Simulation summary

compound; symmetry; case; functional; remark; result
ScYO3; P63/mmc; +1.2% biaxial strain in the (10-10) plane; PET-MAD-S 1.6 (machine-learned potential); -; "strain energy per atom 2.656 meV/atom; mean in-plane stress (negative in compression) 2.646 GPa"
Mo2W5C7; Cm; +3.6% uniaxial strain along [001], other dimensions held; PET-OMAD-S (machine-learned potential); -; "strain energy per atom 26.31 meV/atom; σ_uniaxial (tensile > 0) 21.96 GPa"
CoNiSi4; R-3m; -1.6% biaxial strain in the (0001) plane; GFN1-xTB (tight binding); -; "strain energy per atom 4.781 meV/atom; mean in-plane stress (negative in compression) -3.131 GPa"
Hf2BiKO6; Pmm2; +1.5% uniaxial strain along [100]; PET-OMat-S (machine-learned potential); -; "strain energy per atom 2.079 meV/atom; σ_uniaxial (tensile > 0) 3.037 GPa"
TiTaO4; Cmmm; +1.5% biaxial strain in the (100) plane; MACE-MPA-0 (machine-learned potential); -; "strain energy per atom 5.821 meV/atom; mean in-plane stress (negative in compression) 5.204 GPa"
K2PtC2; P-3m1; +4.5% biaxial strain in the (11-20) plane; optB88-vdW; -; "strain energy per atom 46.86 meV/atom; mean in-plane stress (negative in compression) 6.479 GPa"
Pd4LaGd; F-43m; +2% biaxial strain in the (001) plane; PET-OMat-S (machine-learned potential); -; "strain energy per atom 5.166 meV/atom; mean in-plane stress (negative in compression) 2.016 GPa"
ordered AlAs0.875Sb0.125; Pm; +1% biaxial strain in the (001) plane; DFT-PBEsol; -; "strain energy per atom 1.693 meV/atom; mean in-plane stress (negative in compression) 1.168 GPa"
tetragonal BaTiO3; P4mm; -3% biaxial strain in the (100) plane; rigid-ion Morse (force field); doubtful; "strain energy per atom 16.65 meV/atom; mean in-plane stress (negative in compression) -7.283 GPa"
δ3-MoN; -; -3% biaxial strain in the (0001) plane, other dimensions held; PET-MAD-S 1.6 (machine-learned potential); -; "strain energy per atom 34.62 meV/atom; mean in-plane stress (negative in compression) -19.99 GPa"
InGa2AlP4; P-4m2; +3% uniaxial strain along [001]; DFT-PBEsol; -; "strain energy per atom 5.006 meV/atom; σ_uniaxial (tensile > 0) 2.614 GPa"
beta-tridymite SiO2; P63/mmc; -2.4% uniaxial strain along [11-20]; PET-OMAD-S (machine-learned potential); -; "strain energy per atom 4.447 meV/atom; σ_uniaxial (tensile > 0) -3.463 GPa"
Bi2Te3; R-3m; +1% biaxial strain in the (0001) plane, other dimensions held; GFN1-xTB (tight binding); -; "strain energy per atom 2.472 meV/atom; mean in-plane stress (negative in compression) 1.182 GPa"
CoFe5Mn; Cm; +0.5% biaxial strain in the (100) plane; SevenNet-l3i5 (machine-learned potential); -; "strain energy per atom 0.629 meV/atom; mean in-plane stress (negative in compression) 1.747 GPa"
ordered Zr0.5Ti0.5Se2; P2/m; +1% biaxial strain in the (100) plane, other dimensions held; DFT (LDA); -; "strain energy per atom 1.986 meV/atom; mean in-plane stress (negative in compression) 1.432 GPa"
corundum-type In2O3; R-3c; +1% biaxial strain in the (0001) plane; PET-OMat-S+D3(BJ) (machine-learned potential); -; "strain energy per atom 2.372 meV/atom; mean in-plane stress (negative in compression) 2.923 GPa"
SnGeSeTe; R3m; +3% uniaxial strain along [0001], other dimensions held; DFT (LDA); -; "strain energy per atom 3.737 meV/atom; σ_uniaxial (tensile > 0) 1.469 GPa"
ordered Sn0.75Si0.25C; P-43m; +1.2% biaxial strain in the (001) plane; optB86b-vdW; -; "strain energy per atom 3.120 meV/atom; mean in-plane stress (negative in compression) 2.835 GPa"
ordered Mg0.25Zn0.75O; Cm; +1.8% shear strain between [010] and [100]; PET-MAD-S 1.6 (machine-learned potential); -; "strain energy per atom 0.485 meV/atom; shear stress σs 0.734 GPa"
HfNF; F-43m; -3.6% uniaxial strain along [111], other dimensions held; DFT-PBEsol; -; "strain energy per atom 14.42 meV/atom; σ_uniaxial (tensile > 0) -11.91 GPa"
ordered CoGe0.25Si0.75; R3; +3% biaxial strain in the (10-10) plane, other dimensions held; PET-OMat-S+D3(BJ) (machine-learned potential); -; "strain energy per atom 28.65 meV/atom; mean in-plane stress (negative in compression) 12.91 GPa"
Mo2S2SeTe; P3m1; +1% uniaxial strain along [0001]; PBE+D2; -; "strain energy per atom 0.384 meV/atom; σ_uniaxial (tensile > 0) 0.583 GPa"
3C-SiC; F-43m; +2% biaxial strain in the (111) plane, other dimensions held; GFN1-xTB (tight binding); -; "strain energy per atom 14.18 meV/atom; mean in-plane stress (negative in compression) 9.652 GPa"
ZnCd2S2Se; Imm2; -2.4% biaxial strain in the (010) plane; DFT (LDA); -; "strain energy per atom 8.780 meV/atom; mean in-plane stress (negative in compression) -2.492 GPa"